Calculated properties

Calculations on Cr3Rh7 [C2/m, No. 12] with PBEsol (remark: not the ground state) yield a formation energy of -0.08 eV/atom.
With HSE06, we obtain for Cr3Pt7 [C2/m, No. 12] (remark: doubtful: it includes the strain energy of another functional's geometry) a formation energy of -0.36 eV/atom.
With PET-OMat-S (machine-learned potential), we obtain for Sr4Ca2SnGeTe8 [C2/m, No. 12] a formation energy of -1.30 eV/atom.
Calculations on Cu2Al4AsPSe4 [C222] with PBEsol yield a formation energy of -0.56 eV/atom.
With WC, we obtain for Pt5CuP [P4/mmm, No. 123] (remark: doubtful: it includes the strain energy of another functional's geometry) a formation energy of -0.25 eV/atom.
With PBEsol, we obtain for Mn4GeTe5 [R-3m] (remark: not the ground state) a formation energy of 0.05 eV/atom.
Calculations on Cu2Sn [P63/mmc, No. 194] with PET-OMAD-S (machine-learned potential) yield a formation energy of 0.13 eV/atom.
With PBEsol, we obtain for La2NiPtGa4Al8 [I4/mmm, No. 139] a formation energy of -0.64 eV/atom.
With r2SCAN, we obtain for Rb2NiCl5 [I4mm, No. 107] a formation energy of -1.55 eV/atom.
With r2SCAN, we obtain for Sn2Zn5Se2Te5 [R3m] a formation energy of -0.42 eV/atom.
With MACE-MPA-0 (machine-learned potential), we obtain for TiTaCo3Ir [R3m] a formation energy of -0.36 eV/atom.
With MS1, we obtain for MoP2 [C2/m] a formation energy of -0.43 eV/atom.
Calculations on MgInVCl6 [P312] with MACE-MPA-0 (machine-learned potential) (remark: doubtful: it relaxed to a cell whose proportions differ from the given one's by over 8%) yield a formation energy of -1.49 eV/atom.
With rSCAN, we obtain for Na5InF8 [R-3m, No. 166] (started as R-3m) (remark: doubtful: it includes the strain energy of another functional's geometry) a formation energy of -2.90 eV/atom.
Calculations on AgBSe2 [I-42d, No. 122] with PBEsol+D3(BJ) yield a formation energy of -0.03 eV/atom.
With optPBE-vdW, we obtain for Rh5Cu [P-3m1, No. 164] a formation energy of 0.02 eV/atom.